At the SevenNet-l3i5 (machine-learned potential) level, GeSiC2 [P3m1] shows a ΔEf of 0.08 eV atom⁻¹.
According to PBEsol, an ultrathin sheet of ReWS4 (remark: doubtful: it includes the strain energy of another functional's geometry) has a ΔEf of -0.62 eV atom⁻¹.
At the PBE level, SnCu4FeLa [Pnma] shows a ΔEf of -0.15 eV atom⁻¹.
According to SevenNet-0 (machine-learned potential), Pb3Sr [Pm-3m] has a ΔEf of -0.36 eV atom⁻¹.
According to PBEsol, Ga4TiBa [P6/mmm] has a ΔEf of -0.32 eV atom⁻¹.
According to optB88-vdW, SbNbTe4 [P-6m2] (remark: doubtful: it includes the strain energy of another functional's geometry) has a ΔEf of -0.08 eV atom⁻¹.
At the PET-MAD-S 1.6 (machine-learned potential) level, SnHg2Se2Te [Imm2] shows a ΔEf of -0.21 eV atom⁻¹.
At the MACE-MPA-0 (machine-learned potential) level, LiTlI2 [P4/mmm] shows a ΔEf of -0.89 eV atom⁻¹.
At the PBE level, CrMo2WN4 [P3m1] (remark: doubtful) shows a ΔEf of -0.39 eV atom⁻¹.
At the optB88-vdW level, PtTaS4 [P2/m] shows a ΔEf of -0.81 eV atom⁻¹.
At the MACE-MPA-0 (machine-learned potential) level, GeSnO4 [P-4m2] shows a ΔEf of -1.54 eV atom⁻¹.
According to MACE-MPA-0 (machine-learned potential), Hf5C2N3 [C2/m] has a ΔEf of -1.57 eV atom⁻¹.
At the PBEsol level, scheelite-type BaMoO4 [I41/a] shows a ΔEf of -2.64 eV atom⁻¹. When BaMoO4 (I41/a) is measured, the formation enthalpy is -1507.5 kJ/mol, or -2.604 eV/atom (298 K).
At the PBEsol level, VTiO4 [I-4m2] (Imm2 starting structure) (remark: doubtful: it includes the strain energy of another functional's geometry) shows a ΔEf of -2.76 eV atom⁻¹.
At the r2SCAN level, defect stannite ZnIn2Se4 [I-42m] shows a ΔEf of -0.75 eV atom⁻¹.
At the PBEsol level, TiSiO4 [F-43m] (remark: doubtful: it includes the strain energy of another functional's geometry) shows a ΔEf of -2.87 eV atom⁻¹.
According to r2SCAN+rVV10, Mo2S3Se [P3m1] (remark: doubtful: it includes the strain energy of another functional's geometry) has a ΔEf of -0.97 eV atom⁻¹.
According to PBE+D3(BJ), Hf2SSe3 [P3m1] has a ΔEf of -1.43 eV atom⁻¹.
According to rSCAN, GaInLu2O6 [P-6m2] (remark: doubtful: it includes the strain energy of another functional's geometry) has a ΔEf of -3.00 eV atom⁻¹.
According to revPBE, SiC3O8 [P3m1] (remark: doubtful: it includes the strain energy of another functional's geometry) has a ΔEf of -1.02 eV atom⁻¹.
According to MACE-MPA-0 (machine-learned potential), W3Zr3C5 [Cm] has a ΔEf of -0.50 eV atom⁻¹.
According to SevenNet-0 (machine-learned potential), WMoSb2I2 [P-6m2] (remark: doubtful: it includes the strain energy of another functional's geometry) has a ΔEf of 0.22 eV atom⁻¹.
According to PBE, Si2GeSb4 [P21/m] has a ΔEf of 0.32 eV atom⁻¹.
According to PBEsol, Mn2Na2PAs [P4mm] has a ΔEf of -0.43 eV atom⁻¹.